According to DFT (r2SCAN), monoclinic Cu5Ge [C2/m] has an elastic constant (C11) of 229 GPa, an elastic constant (C12) of 126 GPa, an elastic constant (C13) of 106 GPa, an elastic constant (C22) of 191 GPa, an elastic constant (C23) of 134 GPa and an elastic constant (C33) of 210 GPa.
According to DFT (r2SCAN), monoclinic Cu2P7 [C2/m] has an elastic constant (C44) of 48.1 GPa, an elastic constant (C55) of 60.7 GPa, an elastic constant (C66) of 57.8 GPa, an elastic constant (C15) of 18.6 GPa, an elastic constant (C25) of -11.7 GPa and an elastic constant (C35) of 20.0 GPa.
According to DFT (r2SCAN), monoclinic AuAs2 [C2/c] has an elastic constant (C44) of 32.7 GPa, an elastic constant (C55) of 45.3 GPa, an elastic constant (C66) of 16.5 GPa, an elastic constant (C15) of -18.3 GPa, an elastic constant (C25) of -24.0 GPa and an elastic constant (C35) of -26.3 GPa.
At the DFT (r2SCAN) level, NbPd2 [I4/mmm] shows an elastic constant (C11) of 238 GPa, an elastic constant (C12) of 226 GPa, an elastic constant (C13) of 149 GPa, an elastic constant (C33) of 358 GPa, an elastic constant (C44) of 76.6 GPa and an elastic constant (C66) of 127 GPa.
At the DFT (r2SCAN) level, orthorhombic Ta3W [Immm] shows an elastic constant (C44) of 83.4 GPa, an elastic constant (C55) of 88.0 GPa and an elastic constant (C66) of 60.8 GPa.
At the DFT (r2SCAN) level, orthorhombic Mn2TeSe2 [Immm] shows an elastic constant (C44) of 9.5 GPa, an elastic constant (C55) of 32.8 GPa and an elastic constant (C66) of 19.1 GPa.
According to DFT (r2SCAN), monoclinic copper(II) uranate (CuUO4) [P21/c] has an elastic constant (C46) of -28.0 GPa.
At the DFT (r2SCAN) level, tetragonal CaPd2AsP [I4mm] shows an elastic constant (C11) of 167 GPa, an elastic constant (C12) of 57.7 GPa, an elastic constant (C13) of 88.7 GPa, an elastic constant (C33) of 169 GPa, an elastic constant (C44) of 45.5 GPa and an elastic constant (C66) of 26.7 GPa.